DFT results

r2SCAN gives an O atom (bonded to 1 In and 3 Zn; 3.14 Å from the defect) at an O vacancy holding one H (charge +1; as H on metal; the missing O was bonded to 2 In and 2 Zn; nearest metals Zn at 1.7 Å, In at 2.3 Å, Zn at 2.4 Å, In at 2.8 Å and Zn at 4.3 Å) in low-density a-InGaZnO$_4$ (ρ = 5.24 g/cm³) (remark: not checked against measurements; a learned potential made the glass; includes a lasting rearrangement of the glass; without the cell's charged background, about 0.2 eV higher per unit of positive charge; with the core hole its sign may differ) an initial-state O 1s core-level binding energy shift relative to the O average in the defect-free film of 0.54 eV and an initial-state chemical shift of the O 1s XPS binding energy from the same atom's defect-free value of -0.25 eV.
PBE0-D3(BJ)/SMD//B3LYP-D4 with no outer waters and a literature proton hydration energy gives the aqueous half-reaction [VOCl2(OH)(H2O)2] + e⁻ ⇌ [VOCl2(OH)(H2O)]⁻ + H2O (remark: the same calculation in ωB97M-V/SMD missed its lab check; the method's mean absolute error on like measurements is 0.38 V) a standard electrode potential relative to the standard hydrogen electrode (SHE) of 1.11 V.
B2GP-PLYP-D3(BJ)//ωB97X-D3(BJ) gives the gas-phase ion-pair formation e⁻ + As2 → As⁺ + As⁻ + e⁻ (parent molecule: diarsenic) (remark: not checked against measurements; an atom's spin-orbit lowering may be too small) a thermochemical threshold at 0 K of 12.83 eV.
HSE06 on r²SCAN+rVV10 geometries gives wurtzite Al$_{0.75}$Sc$_{0.25}$N:O with 6.25% anion-site substitution and 2.08% of cation sites vacant for charge compensation ((0001) film, -3% epitaxial strain, one Al$_{35}$Sc$_{12}$N$_{45}$O$_3$ SQS supercell) (remark: this method missed its lab check) a theoretical E$_{gap}$ (counting any defect levels) of 4.60 eV.
ωB97M-V//PBE0-D3(BJ) predicts that the gas-phase reaction Cd(NMe2)2 → Cd(NMe2) + NMe2 (remark: not checked against measurements) has a bond dissociation enthalpy (BDE) at 298 K of 220.7 kJ/mol, a Δ$_r$G (298 K, 1 bar) of 164 kJ/mol, a Δ$_r$G (500 K, 1 bar) of 123 kJ/mol and a Δ$_r$G (700 K, 1 bar) of 83 kJ/mol.
detailed balance with unit sticking on optB88-vdW//rev-vdW-DF2 predicts that SiH3Br adsorbed on Mo(110) (remark: the same calculation in rev-vdW-DF2 missed its lab check on binding energies; some starts fell apart, so it may be short-lived) has a desorption rate constant at 200 °C, log10(k/s⁻¹) of -8.8, a desorption rate constant at 300 °C, log10(k/s⁻¹) of -4.4 and a desorption rate constant at 400 °C, log10(k/s⁻¹) of -1.4.
RPBE ΔSCF on r²SCAN+rVV10 geometries predicts that a C atom (bonded to 3 H and Ga; C-Ga 1.97 Å; one of 2 alike) of intact adsorbed GaMe3 on Ru(0001)-p(2×2)-O (θ = 1/4, hcp sites) (adsorbed at an areal density of 0.99/nm²) (remark: its lab check passed, but had no case like this; at best metastable, as a reacted form is lower) has an E$_B$(C 1s) (E$_F$ = 0, calibrated to one experimental line) of 282.95 eV.
rev-vdW-DF2//r²SCAN+rVV10 predicts that the reaction Y* + 3 H(Me2amd)(g) → Y vacancy holding 3 H + Y(Me2amd)3(g) (Me2amd = N,N'-dimethylacetamidinate) at a top Y atom (originally bonded to 5 O) on bare bixbyite Y2O3(111) (1.94 nm² cell) (remark: r2SCAN+rVV10 missed its lab check on which materials etch) has an energy of the overall reaction per atom removed of 0.79 eV.